According to DFT-PBE, trigonal zinc silicon nitride (ZnSiN2) [P3m1] (+2.25% biaxial strain in the (0001) plane) has a strain normal to the (0001) plane of -0.931 %. At the DFT-PBEsol level, orthorhombic TiNbCo4Al2 [Pmm2] (-1% uniaxial strain along [001]) shows a density of states within about 0.2 eV of the Fermi level of 0.917 states/eV per atom, an energy relative to the unstrained cell of 0.450 meV/atom and a uniaxial stress, positive in tension of -1.208 GPa. According to DFT-r2SCAN, hexagonal Na3Sb [P63/mmc] (+0.75% biaxial strain in the (0001) plane) has a hole mass (harmonic mean over directions) of 0.343 m_e, an energy relative to the unstrained cell of 0.610 meV/atom and a mean in-plane stress, positive in tension of 0.439 GPa. At the DFT-r2SCAN level, monoclinic MgCd3S4 [Pm] shows a volume of 24.7 Å³ per atom.